Simulation summary

r2SCAN predicts that an H atom (of a hydroxyl; nearest O at 0.971 and 2.34 Å; its O has Zn at 2.08 Å (which has 4 O), Zn at 2.08 Å (4 O), Zn at 2.23 Å (4 O)) at interstitial H (charge +1; as a hydroxyl; nearest metals Zn at 2.5 Å, Zn at 2.6 Å, Zn at 2.6 Å, Zn at 2.7 Å and Zn at 2.7 Å) in amorphous In-Zn oxide (In:Zn = 1:1) (remark: such values missed their lab check, which had only other elements; a learned potential made the glass; the structure isn't a minimum in HSE06; includes a lasting rearrangement of the glass) has a NQCC C_Q for ²H of 0.286 MHz and a quadrupolar asymmetry parameter η<sub>Q</sub> of 0.03.
r²SCAN+rVV10//rev-vdW-DF2 predicts that the reaction SiI* + H* → HI* + Si* on Si-terminated TiSi(210) (axes b < c < a) (remark: the same calculation in rev-vdW-DF2 missed its lab check; the saddle is only one stage's, and another may be higher; DFT didn't follow the whole path) has an E<sub>TS</sub> − E<sub>IS</sub>, with the reactants adsorbed separately as the initial state of 1.86 eV.
r²SCAN+rVV10 predicts that H_1 on Ni(111) (remark: not checked against measurements) has an atomic adsorption energy with respect to the isolated atom (negative means binding) of -2.960 eV.
harmonic transition-state theory on optB88-vdW//rev-vdW-DF2 gives the dissociation of adsorbed Si<sub>2</sub>H<sub>6</sub> into adsorbed SiH<sub>3</sub>SiH<sub>2</sub> and adsorbed H on the Ru/Si-terminated (110) surface of CsCl-type RuSi (remark: the same calculation in rev-vdW-DF2 missed its lab check on barriers; an adsorbate has partly split; it probably has a faster way to split) a log10 of the forward rate constant in s⁻¹ at 200 °C of 9.1, a log10 of the forward rate constant in s⁻¹ at 300 °C of 10.0 and a log10 of the forward rate constant in s⁻¹ at 400 °C of 10.7.
ωB97X-D3(BJ) predicts that gaseous GeH2Cl2 (name: dichlorogermane) has a ZPE of 0.520 eV, a lowest vibrational frequency in the harmonic approximation of 152 cm⁻¹ and a harmonic wavenumber of the highest-frequency mode of 2244 cm⁻¹.
r2SCAN gives a Zn atom (bonded to 4 O; 3.31 Å from the defect) at an O vacancy holding one H (charge -1; as H on metal; the missing O was bonded to 1 In, 1 Ga and 1 Zn; nearest metals Ga at 1.4 Å, In at 1.7 Å, Zn at 2.2 Å, Zn at 3.3 Å and In at 3.5 Å) in amorphous InGaZnO<sub>4</sub> (a-InGaZnO<sub>4</sub>) (remark: not checked against measurements; a learned potential made the glass; metals trap two of the electrons, and in HSE06 such forms are almost never as stable as charge +1; without the cell's charged background, about 0.2 eV higher per unit of positive charge; with the core hole its sign may differ) a Zn 1s binding energy shift in the initial-state approximation, relative to the Zn mean in the pristine film of 0.35 eV and a ΔE<sub>B</sub>(Zn 1s, initial state) with respect to the same site in the defect-free cell of 0.27 eV.
B3LYP-D4/C-PCM gives the intermediate in the aqueous cleavage of the Si-Si bond of Si(OH)-Si across the dimer of a nine-atom cage cut from Si(100) and capped with H (a cluster model of silicon) by OH⁻ (3 further explicit waters, etchant at 1 mol/L, direct path with no adduct; at this point: with the bond broken and a new group on the center) a distance between the central Si and the leaving Si of 4.075 angstrom.
B3LYP-D4/C-PCM with no outer waters gives aqueous [MnCl4(H2O)2]⁻ (octahedral, quintet) a shortest manganese–chlorine bond length of 2.321 angstrom, a longest Mn–Cl bond of 2.327 angstrom and a Mn–O distance to the aqua ligand of 2.329 angstrom.